First-principles data

We ran DFT-r2SCAN on Y4Si7 [Pmm2] and found that its mean Bader charge (Y) is 1.61 e and its mean Bader charge (Si) is -0.92 e. When Na5CeO4 [C2/m] is calculated with r²SCAN+U, the mean Bader charge (Na) is 0.70 e, the mean Bader charge (Ce) is 2.25 e and the mean Bader charge (O) is -1.44 e. We ran r²SCAN+rVV10 on Ag2Br4Na [Imma] and found that its mean Bader charge (Na) is 0.87 e, its mean Bader charge (Ag) is 0.60 e and its mean Bader charge (Br) is -0.52 e. When RhSr2Zn2 [C2/m] is calculated with DFT-r2SCAN, the mean Bader charge (Sr) is 1.27 e, the mean Bader charge (Rh) is -1.40 e and the mean Bader charge (Zn) is -0.57 e. When AsPd8Sn2 [P4/mmm] is calculated with DFT-r2SCAN, the mean Bader charge (Pd) is -0.23 e, the mean Bader charge (Sn) is 0.85 e and the mean Bader charge (As) is 0.14 e. When LuNbOs2 [P4/mmm] is calculated with DFT-r2SCAN, the mean Bader charge (Lu) is 1.52 e, the mean Bader charge (Nb) is 1.43 e and the mean Bader charge (Os) is -1.48 e. We ran r²SCAN+rVV10 on C10H12N2O6S2 [P21/c] and found that its mean Bader charge (C) is -0.05 e, its mean Bader charge (H) is 0.32 e, its mean Bader charge (O) is -1.41 e, its mean Bader charge (N) is -0.83 e and its mean Bader charge (S) is 3.39 e. We ran DFT-r2SCAN on Sc3Ru2PdSn3 [P-62m] and found that its mean Bader charge (Sc) is 1.54 e, its mean Bader charge (Ru) is -1.46 e, its mean Bader charge (Pd) is -1.09 e and its mean Bader charge (Sn) is -0.21 e. When Mg6ZnIn3 [P21/m] is calculated with DFT-r2SCAN, the mean Bader charge (Mg) is 1.33 e, the mean Bader charge (Zn) is -1.74 e and the mean Bader charge (In) is -2.07 e. We ran r²SCAN+rVV10 on Au2HgTe2 [C2/m] and found that its mean Bader charge (Hg) is 0.19 e, its mean Bader charge (Au) is -0.23 e and its mean Bader charge (Te) is 0.14 e. We ran DFT-r2SCAN on Y3Cu3Ga [C2/m] and found that its mean Bader charge (Y) is 1.55 e, its mean Bader charge (Cu) is -1.26 e and its mean Bader charge (Ga) is -0.88 e. When NbTi3 [P63/mmc] is calculated with DFT-r2SCAN, the mean Bader charge (Ti) is 0.55 e and the mean Bader charge (Nb) is -1.64 e.